Computed values

Q: What does RPBE give for Bi/Rh(111) (single adatom, B step, triangular microfacet) (remark: the same calculation in r2SCAN+rVV10 missed its lab check on metal adatoms)?
A: The atomic adsorption energy at the ascending step edge, relative to the free atom (negative if bound) is -4.155 eV.

Task: estimate the r2SCAN+rVV10 result for Ti/Au(111) (single adatom, B step, triangular microfacet) (remark: this method missed its lab check on metal adatoms; a lower site may have been missed; the adatom is metastable, as it's lower once it enters or rearranges the surface).
Answer: atomic adsorption energy at the ascending step edge, relative to the free atom (negative if bound) -4.770 eV

Q: What does GGA-PBEsol give for a single Au adatom at a type-A step edge (square microfacet) of Ti(0001) (remark: the same calculation in r2SCAN+rVV10 missed its lab check on metal adatoms)?
A: The atomic adsorption energy at the ascending step edge, relative to the free atom (negative if bound) is -5.110 eV.

Q: What does GGA-PBEsol give for a single W adatom at a B step (with a triangular microfacet) of Ru(0001) (remark: the same calculation in r2SCAN+rVV10 missed its lab check on metal adatoms; the adatom is metastable, as it's lower once it enters or rearranges the surface)?
A: The atomic adsorption energy at the ascending step edge, relative to the free atom (negative if bound) is -8.264 eV.

Q: What does r2SCAN+rVV10 give for a single In adatom at a close-packed step of W(110) (remark: this method missed its lab check on metal adatoms; the slab's magnetism may be an artefact)?
A: The atomic adsorption energy at the ascending step edge, relative to the free atom (negative if bound) is -4.060 eV.